bare Cu(110) surface, band of the antisymmetric C-H stretch of CH3 bonded to Si (6 modes per cell) at the reacting site after the step SiMe3(NMe2) → SiMe3* + NMe2*, 1.1 nm² cell by r2SCAN+rVV10 (remark: not checked against measurements; the product may have lower forms) => per-cell infrared absorption intensity for light polarized normal to the surface 21 km/mol
freestanding (001)-oriented monoclinic ZrO2 (P21/c) thin film with a thickness of 2 cation layers, with 2 H2O taken up on each face per 27 Å² cell by r2SCAN+rVV10 (remark: not checked against measurements; the bare film is only metastable; sensitive to the arrangement of H) => ionization potential change ΔI compared with the bare slab (bulk valence band top to vacuum level, both faces averaged) -0.84 eV
Nb3Al in Pm-3n, free-standing 1.5 nm thick (100) film, 11 atomic layers, both faces Al/Nb-terminated, 300 K, current along the less conductive in-plane <100> axis by PBEsol on rescaled r2SCAN geometries (remark: not checked against measurements; functionals differ widely on its moments) => ballistic conductance divided by width (Gb/W) 7.67 G₀/nm, ballistic conductance normalised to cross-sectional area 0.401 ×10¹⁵ S/m², specific ballistic conductance (G/A) divided by its bulk value 0.414, ratio of electrical conductivity to that of the bulk for a common constant relaxation time 0.224
Zn diffusion along the Cu(111)/Al-terminated α-Al2O3(0001) coincidence interface, matched at 13:4 surface cells, rotated by 13.9°, Al2O3 strained by -4.2% and -4.2% by PBEsol (remark: the same calculation in r2SCAN missed its lab check; an idealized interface; the cell's two interfaces act on each other across the thin layer) => substitutional zinc energy relative to the most stable zinc state there 0.00 eV
In-Zn-O in the amorphous phase (In:Zn at. ratio 2:1), In atom (bonded to 5 O; 2.54 Å from the defect) at interstitial H (charge +1; as a hydroxyl; nearest metals In at 2.5 Å, In at 2.6 Å, Zn at 2.7 Å, In at 2.8 Å and Zn at 2.9 Å) by HSE06 on r2SCAN geometries (remark: such values missed their lab check, which had only other elements; a learned potential made the glass) => nuclear quadrupole interaction constant C_Q(¹¹⁵In) -52 MHz
indium antimonide in F-43m, brittle cleavage parallel to the (111) crystallographic plane, cut between atomic planes 2.84 Å apart, with In outermost on one side and Sb on the other by r2SCAN (remark: on a k-mesh that may miss the band edges) => calculated band-gap energy at an unrelaxed cleavage opening of 1.05 Å 0.00 eV, calculated band-gap energy at an unrelaxed cleavage opening of 1.4 Å 0.00 eV, calculated band-gap energy at an unrelaxed cleavage opening of 1.9 Å 0.00 eV, calculated band-gap energy at an unrelaxed cleavage opening of 2.6 Å 0.00 eV, calculated band-gap energy at an unrelaxed cleavage opening of 3.6 Å 0.00 eV
gaseous NbF4(NHMe), name: tetrafluoro(methylamido)niobium by binary-encounter-Bethe (BEB) theory on G0W0 levels//ωB97X-D3(BJ) (remark: not checked against measurements) => total electron impact ionisation cross-section at 12 eV 0.121 Å², total electron impact ionisation cross-section at 15 eV 0.519 Å², total electron impact ionisation cross-section at 20 eV 2.90 Å², total electron impact ionisation cross-section at 30 eV 7.18 Å², total electron impact ionisation cross-section at 50 eV 11.5 Å², total electron impact ionisation cross-section at 70 eV 13.2 Å²
ZrO2/SiO2 gate stack on Si(001), O atom (bonded to 2 Si at 1.59 to 1.67 Å with an angle of 138°; 1.6 Å from the defect's centre; 0.1 Å into the Si from the Si/SiO2 interface at the channel's lower face) at a Si dangling bond (backed by two Si and one O) (charge +1; 1.0 Å into the Si from the Si/SiO2 interface at the channel's lower face) in a stack by HSE06 ΔSCF (remark: atoms' shifts narrowly missed their lab check; one small model of the interface) => O 1s core-level shift relative to the same atom in the defect-free structure 0.72 eV
splitting of surface-bound CH3CH2OH into surface-bound CH3CHOH and one hydrogen adatom on rhodium (111) precovered with methylcyclopentadienyl at an areal density of 1.9 nm⁻², 1.57 nm² cell by harmonic transition-state theory on RPBE//rev-vdW-DF2 => log10 of the reverse rate constant in s⁻¹ at 300 °C, per site at unit coverages 9.4
NO on C2H5/Ru(0001) at a precoverage of 4.9 C2H5/nm², 1.02 nm² cell by rev-vdW-DF2 (remark: the layer has a lower arrangement that the search missed; the search may have missed a lower arrangement of the layer) => q_ads (Bader) -0.79 e, Δφ on adsorption 0.29 eV, highest-frequency harmonic mode of the adsorbate 1306 cm^-1
2H-phase WSe2 (P63/mmc) with 1% P-for-Se substitution (dopant concentration 3.2×10²⁰ cm⁻³), bulk layered crystal, periodic array of neutral dopants, at the undoped r2SCAN+rVV10 lattice, no spin-orbit coupling by r2SCAN on r2SCAN+rVV10 geometries (remark: the same calculation in HSE06 missed its lab check) => m*_opt along c (rigid-band model of the undoped host at the same hole density) 0.962 m_0, m*_opt ⊥ c (rigid-band model of the undoped host at the same hole density) 0.810 m_0
In-Zn-O in the amorphous phase (In:Zn at. ratio 5:1), O atom (neighbours Zn at 1.94 Å (which has 4 O), In at 2.02 Å (6 O), In at 2.08 Å (6 O)), defect-free, quenched sample 3, 1 eV broadening, energy scale calibrated to ZnO's measured peak by r2SCAN with half a core hole (remark: such values missed their lab check; a learned potential made the glass) => O K-edge absorption onset at a cross section of 0.25 Mb 531.47 eV, center of mass of the O K-edge XAS spectrum between 528 and 548 eV 538.73 eV, X-ray absorption peak energy Ep (O K edge, 1st of 3 peaks) 533.5 eV, O K-edge XAS peak position (peak 2 of 3) 537.9 eV, O K-edge absorption peak energy (3rd of 3 peaks) 544.8 eV